DFT results

When the gas-phase ion-pair formation e⁻ + Ti(SiH3)(NMe2)3 → Ti(SiH3)(NMe2)2⁻ + NMe2⁺ (rearranged) + e⁻ is calculated with r2SCAN-D4//ωB97X-D3(BJ) (remark: not checked against measurements), the 0 K thermochemical limit for the reaction is 8.77 eV.

We ran B2GP-PLYP-D3(BJ)//ωB97X-D3(BJ) on the gas-phase dissociative electron attachment e⁻ + Ni(CO)2(NCMe) → Ni(CO)(NCMe)⁻ (rearranged) + CO (NCMe: acetonitrile) (remark: not checked against measurements; the double hybrid and the other functionals disagree; spin-contaminated) and found that its 0 K thermochemical limit for the reaction is 2.70 eV.

We ran ωB97M-V//ωB97X-D3(BJ) on the gas-phase dissociative ionization e⁻ + SbCl2(OSiMe3) → SbCl(OSiMe3)⁺ + Cl + 2 e⁻ (remark: not checked against measurements) and found that its 0 K thermochemical limit for the reaction is 10.97 eV.

We ran r2SCAN-D4//ωB97X-D3(BJ) on the gas-phase dissociative electron attachment e⁻ + Hf(SiCl3)(NMe2)3 → Hf(SiCl3)(NMe2)2 + NMe2⁻ (remark: not checked against measurements) and found that its 0 K thermochemical limit for the reaction is 3.85 eV.